Calculated properties

- SbGaS₂Te(010) slab [Cc], thickness t = 9.3 Å: PBEsol electron affinity χ 4.7 eV
- Ga₄AlPSb₄(100) slab [Imm2], thickness t = 4.2 Å: r2SCAN electron affinity χ 4.2 eV
- KTe(112̄0) slab [P6₃/mmc], thickness t = 13.9 Å: r2SCAN electron affinity χ 3.0 eV
- zinc blende BAs(110) slab, thickness t = 22.0 Å: HSE06@PBE electron affinity χ 4.4 eV